Computed values

Crystal & Case & Theory & Remark & Result \\
\hline
amorphous InGaZnO$_{4}$ with an amorphous HfO$_{2}$ overlayer & In atom (bonded to 5 O at 2.08 to 2.18 Å; 2.6 Å from the defect's centre; 4.5 Å into the amorphous InGaZnO4 from the interface) at an O vacancy (charge 0; 5.2 Å into the amorphous InGaZnO4 from the interface) in a stack & HSE06 ΔSCF & atoms' shifts narrowly missed their lab check; one small model of the interface & core-level In 3d binding-energy shift (relative to the mean line inside the amorphous InGaZnO4 without the defect) 0.00 eV \\
amorphous oxide with a metal composition of In:Ga:Zn = 10:1:1 & In atom (neighbours O at 2.14, 2.19, 2.19, 2.21 and 2.28 Å; H at 1.82 Å; nearest metal Ga at 3.12 Å; 1.82 Å from the defect) at interstitial H (charge -1; as H on metal; nearest metals In at 1.8 Å, In at 2.1 Å, In at 2.9 Å, In at 2.9 Å and In at 3.2 Å) & HSE06 ΔSCF on r2SCAN geometries & not checked against measurements; a learned potential made the glass; usually not the lowest form at this charge; without the cell's charged background, about 0.2 eV higher per unit of positive charge & core-level In 3d binding-energy shift (relative to its element's mean in the defect-free film) -0.19 eV \\